## Li4SiCPN3 [Amm2]
vdW-DF-cx results
remark: doubtful: the cell and its end members may not have kept one structure
formation energy referenced to the Amm2 phases of Li4C2PN3 and Li4Si2PN3: 26.17 meV per atom